Simulation summary

compound & symmetry & system & theory & remark & result \\
\hline
hafnium oxide & - & recoiling Hf atom, m-phase (baddeleyite), a < b < c, β = 99°, 7 oxygen neighbours, supercell of 192 atoms at 0 K, launched ~3° off one bond's line, facing away from that neighbour, 16° from pointing at a bonded neighbour, angle to c 68°, closest approach of the path line 0.6 Å to the O atom 2.1 Å ahead, single 61.6 eV recoil event & r²SCAN molecular dynamics & - & ΔE_pot at 1041.82 fs (relative to the pristine crystal) 17.72 eV; ΔE_pot at 1563.05 fs (relative to the pristine crystal) 12.51 eV \\
C dangling bond (backed by three Si, a C adatom over a second-layer C) with B in place of the C near the interface of SiO2 on the polar faces of 4H-SiC & - & 0.4 Å into the a-SiO2 from interface 1, (0001) Si face of 4H-SiC in contact with SiO2 & r2SCAN & one site in one model; shallow levels aren't counted & stable charge state q for all Fermi levels in the 4H-SiC gap 0.00 e \\
NH3 on Ru/Si-terminated CsCl-type RuSi(110) precovered with 10.3 Si atoms per square nanometre & - & slab cell with a surface area of 0.97 nm² & rev-vdW-DF2 & this method missed its lab check on clean surfaces & energy of adsorption (negative = exothermic) -0.75 eV; change in E_ads with respect to the pristine surface (positive = less strongly bound) 0.25 eV \\
Ti2CN & I41/amd, tetragonal & Sb diffusing interstitially, atomically ordered alloy & r2SCAN & - & Bader charge on Sb at the saddle point 1.26 e; Sb magnetic moment at the saddle point 0 Bohr magnetons; transition-state relaxation volume 33.9 Å³; shortest Sb-N interatomic distance at the saddle point 1.98 angstrom; shortest Sb-C interatomic distance at the saddle point 2.00 angstrom; shortest Sb-Ti interatomic distance at the saddle point 2.33 angstrom \\
non-crystalline In–Ga–Zn oxide with [In]:[Ga]:[Zn] = 1:2:1 & - & In atom (bonded to 6 O at 2.09 to 2.52 Å), non-defective cell, melt-quench realization 8 & r2SCAN & such values missed their lab check, which had only other elements; a learned potential made the glass & C_Q (e²qQ/h) of ¹¹⁵In 203 MHz; ηQ 0.50 \\
hydroxyl-covered monoclinic ZrO2(-111) with a bridging OH density of 4.5 × 10¹⁴ cm⁻² & - & C atom (bonded to 2 H, C and Zn, and to Zr of the surface) of intact adsorbed ZnEt2, θ = 0.75 nm⁻² & PBEsol ΔSCF on r²SCAN+rVV10 geometries & not checked against measurements; a bond of the surface opens & CLS of C 1s relative to C bonded to 2 H, C and Zn in diethylzinc vapour -1.23 eV \\
antipolar orthorhombic (Pbca) Hf0.5Zr0.5O2 doped with 6.25 cat.% Sr, charge-compensated by oxygen vacancies on 3.12% of the O sites & - & epitaxial constraint: polar phase (111), biaxial strain +2%, orientation of lowest energy for this phase, 1 SQS, Hf15Zr15Sr2O62 & r2SCAN & not checked against measurements & calculated energy gap (counting any defect levels) 4.34 eV \\
bare GaAs(110) & - & Ga atom (bonded to 3 C, and to As of the surface) of intact adsorbed GaEt3, coverage 0.74 per nm² & HSE06 ΔSCF on r²SCAN+rVV10 geometries & not checked against measurements; at best metastable, as a reacted form is lower & ΔBE Ga 2p3/2 vs. isolated GaEt3 molecule (Ga bonded to 3 C) -1.95 eV \\
lone B adatom on an octahedrally coordinated (1T) SnS2 monolayer & - & - & transition-state theory on HSE06//r²SCAN+rVV10 with r²SCAN+rVV10's prefactor & the same calculation in r2SCAN+rVV10 missed its lab check on barriers; the program warned about an electronic state; may depend on the cell and k-mesh & hopping rate per path in the easiest direction at 25 °C 3.4e-26 s⁻¹; hopping rate per path in the easiest direction at 100 °C 2.1e-18 s⁻¹; hopping rate per path in the easiest direction at 250 °C 1.6e-09 s⁻¹; hopping rate per path in the easiest direction at 400 °C 0.00013 s⁻¹ \\
a Ge dangling bond (backed by three O) near the interface of GeO2 on Ge(001) & - & 3.7 Å into the amorphous GeO2 from interface 2, total charge 0, reaction: Ge-Cl + H2O → Ge-OH + HCl & r²SCAN+rVV10 & one path at one site in one model; an end point may not be fully relaxed; not checked against measurements & barrier for the forward reaction 0.65 eV; reverse reaction barrier 0.90 eV; reaction energy, ΔE -0.25 eV \\
CNH* → CN* + H* step on Al-terminated D0₂₃-ZrAl3(110) & - & - & RPBE//rev-vdW-DF2 & not checked against measurements & reaction energy with each species adsorbed separately -0.63 eV \\
post-reactive complex in the gas-phase reaction of TaF5 with HBr to give TaBrF4 and HF & - & S = 0 & ωB97X-D3(BJ) & - & d(Ta–F) for the bond broken by the reaction 2.34 angstrom; Mayer bond order of the Ta–F bond broken in the reaction 0.26; d(H–Br) for the bond broken by the reaction 2.43 angstrom; Mayer bond order of the H–Br bond broken in the reaction 0.06; Ta–Br separation for the bond created by the reaction 2.52 angstrom; tantalum-bromine bond order from Mayer analysis for the bond that the reaction forms 0.93 \\